DFT results

- La21Fe8C12Sb7 in No. 225: r2SCAN N(E_F) with SOC 0.44 per eV per atom
- La2PdO4 in No. 130: r2SCAN shifted to the HSE06 gap zero-frequency electronic refractive index 2.15, high-frequency dielectric constant 4.63, refractive index at 589 nm 2.22, birefringence in the long-wavelength limit 0.050, optical anisotropy Δn (589 nm) 0.056, Abbe number 21
- La3Y in No. 12: r2SCAN d_NN(La–La) 3.67 Å, nearest-neighbour bond length d(La–Y) 3.70 Å
- PbTeS3 in No. 62: r2SCAN+rVV10 energy above the convex hull 17 meV per atom, atomization energy per atom 3.22 eV per atom, density ρ 5.82 g/cm^3, E_form (SOC) -0.200 eV per atom